La3Ir7Ga2 [R-3m, #166] by r2SCAN → states at the Fermi level per eV per atom of its element (La 5d) 0.55, states at the Fermi level per eV per atom of its element (La 4f) 0.065, states at the Fermi level per eV per atom of its element (Ir 5d) 0.54, states at the Fermi level per eV per atom of its element (Ga 4s) 0.056, states at the Fermi level per eV per atom of its element (Ga 4p) 0.24
Ca2YNi4Ga2 [C2/m, #12] by r2SCAN → mean Bader basin volume (Ca) 13.9 Å³, mean Bader basin volume (Y) 17.2 Å³, mean Bader basin volume (Ni) 19.2 Å³, mean Bader basin volume (Ga) 20.0 Å³
Sr2MgIn7 [P-4m2] by r2SCAN → mean Bader basin volume (Sr) 22.6 Å³, mean Bader basin volume (Mg) 9.3 Å³, mean Bader basin volume (In) 32.9 Å³
ordered SrIn0.8Ga0.2 [P4/mmm, #123] by r2SCAN → volume 32.5 Å³ per atom